Computed values

formula, symmetry, method, onset energy of fast electron-initiated impact ionization (G0W0) [eV], hole energy at the onset of rapid impact ionization from G₀W₀ [eV], G0W0 quasiparticle lifetime of electrons 15 eV above the conduction band minimum [fs], one-shot GW band gap adopted for the impact-ionization rate calculation [eV]
HgAl2S4, "P-42c, tetragonal", G₀W₀@r²SCAN, 7.8, 12.1, 0.73, 3.53